First-principles data

Q: What does r2SCAN+rVV10 give for Si3O4N2H2 in I-42m?
A: The static dielectric constant is 3.